Formula	Case	Theory	Result
bixbyite In2O3	complex formed by Mo incorporated on the In sublattice and the O self-interstitial, charge 0, C1 symmetry, atom: the defect's O, with 1 Mo, 2 In and 4 O as neighbours	DFT (r2SCAN)	maximum eigenvalue of the atom's 3×3 on-site Hessian block (all other atoms frozen) 29.7 eV/Å²; on-site force constant along the intermediate principal axis (all other atoms fixed) 15.7 eV/Å²; self-force constant along the softest principal axis with the rest of the lattice frozen 4.21 eV/Å²
β-Si3N4(10-10) with surface densities of 4.5 nm⁻² for NH2 and 4.5 nm⁻² for NH	band of the symmetric N-H stretch of hydrogen-bonded NH2 bonded to Si (2 modes per cell) at the reacting site before the step N-H* + SiMe3(NMe2) → N-SiMe3* + HNMe2, 1.3 nm² per periodic cell	DFT-PBEsol	average bond length for the stretching mode 1.032 Å